Computed values

| Crystal | Space group | Case | Theory | Remark | Orientationally averaged effective hole mass (harmonic average) [m_0] |
|---|---|---|---|---|---|
| monoclinic C₁₀H₂I₂O₂S₂ | P2₁/c | at 1.5 GPa | MS-PBEl | - | 1.281 |
| triclinic C₃₀H₃₆Br₂N₂O₄ | P-1 | - | HSE06+D3 | doubtful | 2.950 |